Calculated properties

W2Nb4C5Si (P3m1) / PBEsol / resistivity at 300 K: 59.0 μΩ cm